HSE06 on r2SCAN geometries gives an O atom (bonded to 1 In, 1 Ga and 1 Zn; 2.85 Å from the defect) at interstitial H (charge -1; as H on metal; nearest metals Ga at 1.8 Å, In at 2.0 Å, Zn at 2.3 Å, Ga at 2.9 Å and In at 3.2 Å) in InGaZnO4 with an amorphous structure (remark: such values missed their lab check; a learned potential made the glass; usually not the lowest form at this charge; includes a lasting rearrangement of the glass) an electric quadrupole coupling constant C_Q of the O-17 nucleus of -3.44 MHz.